DFT results

compound; space group; functional; result; experimental value
trigonal CdGeTeO6; No. 149; r2SCAN+rVV10; "volumetric mass density 6.38 g/cc; decomposition energy ΔEd (compound minus competing phases) -39 meV per atom; atomization energy per atom 4.28 eV atom⁻¹"; -
Mo3Zn2N; P4132; r2SCAN+rVV10; "volumetric mass density 9.31 g/cc; decomposition energy ΔEd (compound minus competing phases) 35 meV per atom; atomization energy per atom 4.57 eV atom⁻¹; density of states at the Fermi energy 0.53 per eV per atom"; -
orthorhombic PbSnS2; No. 26; r2SCAN+rVV10; "volumetric mass density 6.42 g/cc; decomposition energy ΔEd (compound minus competing phases) -2 meV per atom; atomization energy per atom 3.78 eV atom⁻¹"; PbSnS2 (teallite, Pnma): density 6.36 g/cm³
tetragonal Ag2MgGeO4; No. 82; r2SCAN; "volumetric mass density 5.69 g/cc; decomposition energy ΔEd (compound minus competing phases) 44 meV per atom; atomization energy per atom 4.30 eV atom⁻¹"; -
κ-Na2Si2O5; -; r2SCAN; "volumetric mass density 2.60 g/cc; decomposition energy ΔEd (compound minus competing phases) -9 meV per atom; atomization energy per atom 5.58 eV atom⁻¹"; Na2Si2O5 (natrosilite (β), P21/c): density 2.48 g/cm³ (measured specific gravity)
tetragonal TaPd4Au4; No. 139; r2SCAN; "volumetric mass density 15.87 g/cc; decomposition energy ΔEd (compound minus competing phases) 4 meV per atom; atomization energy per atom 4.49 eV atom⁻¹; density of states at the Fermi energy 0.31 per eV per atom"; -
tetragonal BaPdIn2Si; No. 107; r2SCAN; "volumetric mass density 6.81 g/cc; decomposition energy ΔEd (compound minus competing phases) 56 meV per atom; atomization energy per atom 3.71 eV atom⁻¹; density of states at the Fermi energy 0.42 per eV per atom"; -
α-quartz BeF2; P3121; r2SCAN; "volumetric mass density 2.40 g/cc; decomposition energy ΔEd (compound minus competing phases) -2038 meV per atom; atomization energy per atom 5.36 eV atom⁻¹"; "BeF2 (amorphous): density 1.986 g/cm³ (298 K); BeF2 (phase not stated): cohesive energy 359.4 kcal/mol"